Simulation summary

body-centered cubic lithium, -1.2% [001] uniaxial strain | DFT-r2SCAN | basal-plane ρλ 9.676 10⁻¹⁶ Ω m² | ρλ along the c-axis 9.655 10⁻¹⁶ Ω m² | ΔE vs. the undeformed cell -0.028 meV atom⁻¹ | longitudinal stress in uniaxial tension (+) or compression (−) 0.041 GPa
La2PTe (space group R-3m, no. 166) | SG4 | basal-plane ρλ 18.84 10⁻¹⁶ Ω m² | ρλ along the c-axis 35.97 10⁻¹⁶ Ω m²
Si2CGe (space group P-4m2, no. 115), under 2.5 GPa pressure | DFT-PBEsol | basal-plane ρλ 17.21 10⁻¹⁶ Ω m² | ρλ along the c-axis 45.33 10⁻¹⁶ Ω m²
Pt2CuB (space group P-3m1, no. 164), keeping the Pt2AgB lattice | DFT-PBEsol | basal-plane ρλ 16.42 10⁻¹⁶ Ω m² | ρλ along the c-axis 11.29 10⁻¹⁶ Ω m²
Hf2As (space group I4/mmm, no. 139) | DFT-r2SCAN | basal-plane ρλ 21.69 10⁻¹⁶ Ω m² | ρλ along the c-axis 8.465 10⁻¹⁶ Ω m²
SrZn2GaGe (space group I4mm, no. 107) | DFT-PBEsol | basal-plane ρλ 15.72 10⁻¹⁶ Ω m² | ρλ along the c-axis 26.79 10⁻¹⁶ Ω m² | ν_VRH 0.213 | longitudinal wave velocity of the polycrystalline aggregate 4.474 km s⁻¹ | polycrystalline transverse sound velocity 2.700 km s⁻¹ | θ_D from elastic constants 330.0 K
Ag2Si (space group R-3m) | DFT-PBEsol | basal-plane ρλ 12.99 10⁻¹⁶ Ω m² | ρλ along the c-axis 20.40 10⁻¹⁶ Ω m² | ν_VRH 0.365 | longitudinal wave velocity of the polycrystalline aggregate 4.340 km s⁻¹ | polycrystalline transverse sound velocity 2.002 km s⁻¹ | θ_D from elastic constants 262.4 K
Zr2C (space group R-3m) | DFT-r2SCAN | basal-plane ρλ 12.29 10⁻¹⁶ Ω m² | ρλ along the c-axis 26.39 10⁻¹⁶ Ω m²